First-principles data

Na4ZnAsP (R3m) / PBEsol+U / mixing enthalpy with respect to R-3m Na4ZnAs2 and R-3m Na4ZnP2: 1.360 meV/atom